Computed values

1. amorphous InGaZnO4 quenched at 270 K/ps, O atom (bonded to 2 Ga and 1 Zn; to 1 In, 1 Ga and 1 Zn without the defect; 2.57 Å from the defect) at an O vacancy holding one H (charge -1; as H on metal; the missing O was bonded to 2 In, 1 Ga and 1 Zn; nearest metals Zn at 1.8 Å, In at 1.8 Å, Ga at 1.9 Å, In at 2.7 Å and Ga at 3.3 Å): r²SCAN (remark: such values missed their lab check; a learned potential made the glass; it may ionize in a larger cell; metals trap two of the electrons, and in HSE06 such forms are almost never as stable as charge +1; includes a lasting rearrangement of the glass) quadrupole coupling C_Q of ¹⁷O 4.59 MHz, field-gradient asymmetry η 0.62
2. amorphous In-Ga-Zn oxide (In:Ga:Zn = 10:1:1), O atom (bonded to 3 In and 1 Zn; 2.51 Å from the defect) at an O vacancy (charge +2; the missing O was bonded to 3 In and 1 Zn; nearest metals Zn at 2.3 Å, In at 2.3 Å, In at 2.4 Å, In at 2.7 Å and Zn at 3.1 Å): LAK on r2SCAN geometries (remark: such values missed their lab check; a learned potential made the glass; the sign means little, as η is near 1) quadrupole coupling C_Q of ¹⁷O -1.60 MHz
3. Ga2O3 with an amorphous structure, O atom (bonded to 4 Ga; to 3 Ga without the defect; 3.07 Å from the defect) at an O vacancy holding one H (charge -1; as H on metal; the missing O was bonded to 3 Ga; nearest metals Ga at 1.1 Å, Ga at 1.6 Å, Ga at 2.5 Å, Ga at 3.1 Å and Ga at 3.4 Å): r²SCAN (remark: such values missed their lab check; a learned potential made the glass; metals trap two of the electrons, and in HSE06 such forms are almost never as stable as charge +1) quadrupole coupling C_Q of ¹⁷O -2.27 MHz, field-gradient asymmetry η 0.68
4. amorphous In-Ga-Zn oxide (In:Ga:Zn = 1:1:4), O atom (bonded to 1 Ga and 2 Zn; to 1 Ga and 3 Zn without the defect; 3.63 Å from the defect) at interstitial H (charge -1; as a hydroxyl; nearest metals In at 2.4 Å, Zn at 2.5 Å, In at 2.6 Å, Zn at 2.6 Å and Ga at 3.5 Å): HSE06 on r2SCAN geometries (remark: such values missed their lab check; a learned potential made the glass; it may ionize in a larger cell; metals trap two of the electrons, and in HSE06 such forms are almost never as stable as charge +1) quadrupole coupling C_Q of ¹⁷O -4.29 MHz
5. amorphous 2:1:1 indium-gallium-zinc oxide, O atom (bonded to 2 In and 1 Zn; 2.77 Å from the defect) at an O vacancy (charge 0; the missing O was bonded to 3 In and 1 Zn; nearest metals Zn at 1.8 Å, In at 1.9 Å, In at 2.1 Å, In at 2.2 Å and In at 3.6 Å): r²SCAN (remark: such values missed their lab check; a learned potential made the glass; includes a lasting rearrangement of the glass; the sign means little, as η is near 1) quadrupole coupling C_Q of ¹⁷O 2.51 MHz, field-gradient asymmetry η 0.97
6. a-In-Zn-O (cation ratio In:Zn = 1:1), O atom (bonded to 2 In and 2 Zn; 3.18 Å from the defect) at an O vacancy (charge +2; the missing O was bonded to 1 In and 3 Zn; nearest metals Zn at 1.9 Å, In at 2.1 Å, Zn at 2.2 Å, Zn at 3.1 Å and Zn at 3.2 Å): HSE06 on r2SCAN geometries (remark: such values missed their lab check; a learned potential made the glass) quadrupole coupling C_Q of ¹⁷O 2.48 MHz
7. amorphous 2:2:1 indium-gallium-zinc oxide, O atom (bonded to 3 In; 3.95 Å from the defect) at interstitial H (charge -1; as H on metal; nearest metals In at 1.8 Å, In at 2.0 Å, Ga at 2.8 Å, In at 3.1 Å and Zn at 3.2 Å): HSE06 on r2SCAN geometries (remark: such values missed their lab check; a learned potential made the glass; usually not the lowest form at this charge) quadrupole coupling C_Q of ¹⁷O 5.13 MHz
8. amorphous 4:1:1 indium-gallium-zinc oxide, O atom (bonded to 2 In and 2 Ga at 1.95 to 2.28 Å), quenched sample no. 1, free of defects: HSE06 on r2SCAN geometries (remark: such values missed their lab check; a learned potential made the glass) quadrupole coupling C_Q of ¹⁷O 1.91 MHz
9. a-In-Ga-O (cation ratio In:Ga = 3:1), O atom (bonded to 4 In; to 3 In without the defect; 3.99 Å from the defect) at interstitial H (charge -1; as H on metal; nearest metals In at 1.8 Å, In at 1.9 Å, Ga at 2.8 Å, Ga at 3.2 Å and In at 3.5 Å): LAK on r2SCAN geometries (remark: such values missed their lab check; a learned potential made the glass; usually not the lowest form at this charge) quadrupole coupling C_Q of ¹⁷O -2.65 MHz
10. In2O3 with an amorphous structure, O atom (bonded to 4 In at 2.03 to 2.21 Å), quenched sample no. 1, free of defects: LAK on r2SCAN geometries (remark: such values missed their lab check; a learned potential made the glass) quadrupole coupling C_Q of ¹⁷O -2.41 MHz
11. amorphous 1:2:1 indium-gallium-zinc oxide, O atom (bonded to 1 In and 2 Ga; 3.25 Å from the defect) at an O vacancy holding two H (charge +2; as one H on metal and a hydroxyl; the missing O was bonded to 1 In, 2 Ga and 1 Zn; nearest metals Ga at 1.7 Å, Ga at 2.2 Å, In at 2.4 Å, Zn at 2.5 Å and Zn at 3.6 Å): LAK on r2SCAN geometries (remark: such values missed their lab check; a learned potential made the glass) quadrupole coupling C_Q of ¹⁷O 4.94 MHz
12. amorphous 4:2:3 indium-gallium-zinc oxide, O atom (bonded to 4 In at 2.17 to 2.24 Å), quenched sample no. 2, free of defects: HSE06 on r2SCAN geometries (remark: such values missed their lab check; a learned potential made the glass) quadrupole coupling C_Q of ¹⁷O -2.22 MHz
13. amorphous Ga-Zn oxide (Ga:Zn = 1:2), O atom (bonded to 2 Ga and 1 Zn; to 2 Ga and 2 Zn without the defect; 3.00 Å from the defect) at an O vacancy holding one H (charge -1; as H on metal; the missing O was bonded to 1 Ga and 3 Zn; nearest metals Zn at 1.5 Å, Zn at 1.6 Å, Zn at 1.8 Å, Zn at 2.0 Å and Zn at 3.3 Å): HSE06 on r2SCAN geometries (remark: such values missed their lab check; a learned potential made the glass; metals trap two of the electrons, and in HSE06 such forms are almost never as stable as charge +1) quadrupole coupling C_Q of ¹⁷O 4.90 MHz
14. amorphous 5:1:6 indium-gallium-zinc oxide, O atom (bonded to 1 In and 3 Zn; 2.84 Å from the defect) at interstitial H (charge -1; as a hydroxyl; nearest metals Zn at 2.3 Å, Zn at 2.3 Å, Zn at 2.5 Å, In at 2.6 Å and Ga at 2.7 Å): r²SCAN (remark: such values missed their lab check; a learned potential made the glass; it may ionize in a larger cell; metals trap two of the electrons, and in HSE06 such forms are almost never as stable as charge +1; includes a lasting rearrangement of the glass; the sign means little, as η is near 1) quadrupole coupling C_Q of ¹⁷O 1.93 MHz, field-gradient asymmetry η 0.96
15. amorphous In-Zn oxide (In:Zn = 1:2), O atom (of a hydroxyl; neighbours Zn at 2.00 Å (which has 4 O), In at 2.17 Å (6 O), In at 2.24 Å (6 O); H at 1.020 Å; 1.02 Å from the defect) at interstitial H (charge +1; as a hydroxyl; nearest metals Zn at 2.3 Å, Zn at 2.4 Å, In at 2.4 Å, Zn at 2.4 Å and In at 2.8 Å): HSE06 on r2SCAN geometries (remark: such values missed their lab check; a learned potential made the glass; the sign means little, as η is near 1) quadrupole coupling C_Q of ¹⁷O -3.19 MHz, field-gradient asymmetry η 0.92
16. amorphous 1:3:2 indium-gallium-zinc oxide, O atom (bonded to 2 Ga and 1 Zn; 3.31 Å from the defect) at an O vacancy (charge 0; the missing O was bonded to 2 In and 1 Ga; nearest metals In at 1.6 Å, Ga at 1.9 Å, In at 2.0 Å, Ga at 3.2 Å and Ga at 3.2 Å): LAK on r2SCAN geometries (remark: such values missed their lab check; a learned potential made the glass) quadrupole coupling C_Q of ¹⁷O -4.02 MHz